At the r2SCAN level, tetragonal Al2TiV(110) [P4/mmm] shows a surface formation energy of 1.78 J/m².
According to r2SCAN, trigonal Fe2Ga3Mn4(11-20) [P-3m1] has a surface formation energy of 1.46 J/m².
At the r2SCAN level, orthorhombic Cd3Ho2Pt2(101) [Cmmm] shows a surface formation energy of 0.89 J/m².
At the r2SCAN level, monoclinic N2TiZr2(101) [C2/m] shows a surface formation energy of 1.92 J/m².